rev-vdW-DF2 run on the reaction H2* → 2 H* on Mo(110) precovered with 1.7 (Cp) per nm², 1.75 nm² cell finished: H–H distance at the transition state (breaking bond) = 1.03 Å, rigid-slab imaginary frequency at the first-order saddle point, given as a positive number = 675 cm-1, q_ads(TS), net Bader charge = -0.34 e, ΔZPE‡ (forward) = -0.07 eV
rev-vdW-DF2 run on the reaction H2* → 2 H* on Si-terminated CoSi2(111) precovered with 16.1 Si per nm², 1.12 nm² cell finished: H–H distance at the transition state (breaking bond) = 1.02 Å, rigid-slab imaginary frequency at the first-order saddle point, given as a positive number = 1168 cm-1, q_ads(TS), net Bader charge = -0.31 e, ΔZPE‡ (forward) = -0.03 eV
rev-vdW-DF2 run on reaction H2* → 2 H* on Ir(111) precovered with 1.2 (MeCp) per nm², lateral cell area: 1.61 nm² (remark: a stray imaginary mode, so a lower structure may lie near; the saddle is mainly another motion than the bond's breaking) finished: H–H distance at the transition state (breaking bond) = 0.77 Å, rigid-slab imaginary frequency at the first-order saddle point, given as a positive number = 356 cm-1, q_ads(TS), net Bader charge = 0.01 e, ΔZPE‡ (forward) = -0.01 eV
rev-vdW-DF2 run on the reaction H2* → 2 H* on Al-terminated RuAl(100) precovered with 7.4 Al per nm², 1.07 nm² cell finished: H–H distance at the transition state (breaking bond) = 0.96 Å, rigid-slab imaginary frequency at the first-order saddle point, given as a positive number = 681 cm-1, q_ads(TS), net Bader charge = -0.64 e, ΔZPE‡ (forward) = -0.06 eV
rev-vdW-DF2 run on H2(ads) → 2 H(ads) on Ru(0001) with 5.9 preadsorbed I atoms per nm², lateral cell area: 1.02 nm² finished: H–H distance at the transition state (breaking bond) = 1.22 Å, rigid-slab imaginary frequency at the first-order saddle point, given as a positive number = 769 cm-1, q_ads(TS), net Bader charge = -0.13 e, ΔZPE‡ (forward) = -0.08 eV
rev-vdW-DF2 run on the reaction H2* → 2 H* on Al/Ni-terminated NiAl(110) precovered with 7.5 Al(CH3) per nm², 0.94 nm² cell (remark: the layer rearranges into a higher form than its reference, and a lower one may exist; a lower path, on which other bonds change too, may exist; DFT didn't follow the whole path) finished: H–H distance at the transition state (breaking bond) = 1.27 Å, rigid-slab imaginary frequency at the first-order saddle point, given as a positive number = 902 cm-1, q_ads(TS), net Bader charge = -0.29 e, ΔZPE‡ (forward) = -0.01 eV
rev-vdW-DF2 run on the reaction H2* + F* → HF* + H* on Si/Ti-terminated Ti5Si3(0001) (remark: the program warned about an electronic state; a much lower path may exist) finished: H–H distance at the transition state (breaking bond) = 1.28 Å, d(H–F) at the transition state for the incipient bond = 1.03 Å, rigid-slab imaginary frequency at the first-order saddle point, given as a positive number = 132 cm-1, q_ads(TS), net Bader charge = -0.71 e, ΔZPE‡ (forward) = -0.03 eV
rev-vdW-DF2 run on H2 + F → HF + H (all species adsorbed on Si-terminated PtSi(011), unit cell with b < a < c) finished: H–H distance at the transition state (breaking bond) = 1.09 Å, d(H–F) at the transition state for the incipient bond = 1.17 Å, rigid-slab imaginary frequency at the first-order saddle point, given as a positive number = 1056 cm-1, q_ads(TS), net Bader charge = -0.78 e, ΔZPE‡ (forward) = 0.02 eV